Calculations on a surface Ge atom (bonded to 3 Ge, and to Hf of the adsorbate; 0.3 Å above the adsorbate-free surface's top heavy atom) beside the adsorbed product of the step Ge-H* + Hf(NMe2)4 → Ge-Hf(NMe2)3* + HNMe2 on H-capped Ge(111) with H bonded 1:1 to the top-layer Ge atoms (surface coverage 0.80 nm⁻²) with PBEsol ΔSCF on r2SCAN+rVV10 geometries (remark: its lab check passed, but had no case like this; a 3p hole stands in for the 3d one; the product may have lower forms) yield an E$_{B}$(Ge 3d5/2) (adsorbate-free surface E$_{vac}$ = 0, calibrated to one experimental line) of 33.50 eV and a germanium 3d5/2 core-electron binding energy shift (ΔCEBE) from the same level in the substrate of -0.31 eV.